Calculated properties

With GGA-PBE, we obtain for the (11-20) surface of wurtzite ZnO in P63mc (4.9 Å film) a surface formation energy of 0.9 J/m2. With GGA-PBE, we obtain for the B₄RuZn (110) surface in #25 (4.9 Å film) a surface formation energy of 0.7 J/m2. With MACE-MPA-0 (machine-learned potential), we obtain for the MoRu₃ (0001) surface in #194 (6.4 Å film) a surface formation energy of 2.5 J/m2. Calculations on the CGe₃Si₂ (100) surface in #44 (7.2 Å film) with r2SCAN+D3(BJ) (remark: doubtful: it includes the strain energy of another functional's geometry) yield a surface formation energy of 1.2 J/m2. With GGA-PBE, we obtain for the InS (010) surface in #58 (5.3 Å film) a surface formation energy of 0.6 J/m2. With WC, we obtain for the InN₂Sc (010) surface in #59 (9.2 Å film) (remark: doubtful: it includes the strain energy of another functional's geometry) a surface formation energy of 1.1 J/m2. Calculations on the antifluorite Li₂S (111) surface (9.9 Å film) with GGA-PBEsol yield a surface formation energy of 0.4 J/m2. Calculations on the CN₃Ti₄ (110) surface in #123 (8.5 Å film) with r²SCAN (remark: doubtful: it includes the strain energy of another functional's geometry) yield a surface formation energy of 1.5 J/m2. Calculations on the GePdY (110) surface in #216 (11.4 Å film) with GGA-PBE yield a surface formation energy of 1.0 J/m2. With GGA-PBE, we obtain for the anti-CdI2-type Ag₂F (10-10) surface (12.7 Å film) a surface formation energy of 0.6 J/m2. With GGA-PBEsol, we obtain for the MoRe (10-10) surface in #166 (4.0 Å film) (remark: doubtful: it includes the strain energy of another functional's geometry) a surface formation energy of 3.4 J/m2. With SevenNet-0 (machine-learned potential), we obtain for the AsFeGaMn (001) surface in #4 (14.0 Å film) a surface formation energy of 0.9 J/m2. With GGA-PBEsol, we obtain for the rocksalt ClLi (110) surface in #225 (19.7 Å film) a surface formation energy of 0.4 J/m2. Calculations on the (100) surface of BaSrCuO3 in Pmmn (3.7 Å film) with vdW-DF2 (remark: doubtful: it includes the strain energy of another functional's geometry) yield a surface formation energy of 1.0 J/m2. With SevenNet-0 (machine-learned potential), we obtain for the MoSi₆W₂ (100) surface in #69 (4.6 Å film) a surface formation energy of 1.4 J/m2. With MACE-MPA-0 (machine-learned potential), we obtain for the (010) surface of Ta2VCN2 in Amm2 (4.5 Å film) a surface formation energy of 3.0 J/m2. Calculations on the (0001) surface of TaGe2 in P6222 (9.0 Å film) with GGA-PBE (remark: doubtful: it includes the strain energy of another functional's geometry) yield a surface formation energy of 1.7 J/m2. Calculations on the ferroelectric LiNbO₃ (11-20) surface in #161 (5.2 Å film) with WC (remark: doubtful: it includes the strain energy of another functional's geometry) yield a surface formation energy of 1.1 J/m2. With PET-OMat-S (machine-learned potential), we obtain for the GeNiPtSi (100) surface in #4 (14.6 Å film) a surface formation energy of 0.7 J/m2. Calculations on the (11-20) surface of Ag2GaSn in P-6m2 (9.7 Å film) with GGA-PBEsol (remark: doubtful: it includes the strain energy of another functional's geometry) yield a surface formation energy of 0.6 J/m2. Calculations on the AlGaO₃ (0001) surface in #148 (17.9 Å film) with GGA-PBE yield a surface formation energy of 0.9 J/m2. Calculations on the Fe₅Ni₄Pt (110) surface in #123 (3.6 Å film) with GGA-PBEsol yield a surface formation energy of 2.6 J/m2. With GGA-PBEsol, we obtain for the AlGaPSb (11-20) surface in #160 (8.2 Å film) a surface formation energy of 0.5 J/m2. With GGA-PBEsol, we obtain for the fcc Ni (001) surface (6.9 Å film) a surface formation energy of 2.6 J/m2. In experiments on Ni (Fm-3m), the mean surface energy is 2.28 J/m².